DFT results

Calculations on Sc2Fe3Ga4 in Cmc21 (no spin) with r2SCAN meta-GGA yield a mass per unit volume of 6.73 g/cm3, a cohesive energy of 3.84 eV atom⁻¹ and a DOS at E<sub>F</sub> of 0.652 per eV per atom. With r2SCAN meta-GGA, we obtain for the MgWRu<sub>2</sub>(111) surface in No. 225 an E<sub>surf</sub> of 2.96 J/m². Calculations on HfFe<sub>4</sub>As<sub>2</sub> in No. 136 with PBEsol+DMFT at 600 K with a fixed double counting, paramagnetic yield a DMFT bandgap E<sub>g</sub> in the PM phase of 0.0 eV, a DMFT mass enhancement of 2.70, a coefficient of the T-linear electronic heat capacity per formula unit in DMFT of 111.6 mJ/(mol K²), a largest equal-time local moment along one axis in DMFT of 2.10 Bohr magnetons and a largest long-lived local moment along one axis in paramagnetic DMFT of 1.20 Bohr magnetons. With r2SCAN meta-GGA, we obtain for RbCO<sub>2</sub>F in No. 11 a mass per unit volume of 2.71 g/cm3, an E<sub>hull</sub> (compound itself excluded from the hull) of 14 meV atom⁻¹ and a cohesive energy of 4.94 eV atom⁻¹.